DFT results

With PET-MAD-S 1.6 (machine-learned potential), we obtain for a nanosheet of Y₂C₂IBr a ΔE_mix vs. isostructural 2D YCI and 2D YCBr of 0.072 meV atom⁻¹.